Computed values

When n-type conduction in ordered CdSnSb0.5As1.5 (No. 5) is calculated with r2SCAN + spin-orbit coupling (remark: The undoped crystal's own electrons and holes change the coefficient by 10 μV/K or more up to 10¹⁸ per cm³ at 300 K, up to 10¹⁸ at 600 K and up to 10¹⁹ at 900 K, and the second set's often at heavier doping and lower temperature too. Those values hang on the gap, and on giving electrons and holes the same relaxation time. r2SCAN usually makes a gap too narrow. HSE06 gives these bands a gap of 0.11 eV), the Seebeck coefficient S at T = 600 K and doping concentration 1e+18 cm⁻³ is -72 uV/K and the Seebeck coefficient S at T = 600 K and doping concentration 1e+19 cm⁻³ is -76 uV/K.
We ran hybrid DFT (HSE06) on PrLuO3 (Pnma) and found that its optical dielectric constant is 4.06, its refr. index is 2.02, its linear birefringence is 0.061, its below-gap reflectance is 0.113 and its high-frequency polarizability α∞ is 8.70 Å³ per formula unit.
We ran DFT (r2SCAN) on CdGaPS (No. 160) and found that its static εr is 10.5.
We ran r2SCAN+U+rVV10 on NiHfCl6 (No. 163) (T = 300 K) and found that its median speed of the phonons responsible for heat conduction along the easiest heat-flow direction is 1.7 km s⁻¹ and its κ-weighted median phonon lifetime for transport along the most conductive direction is 11 ps.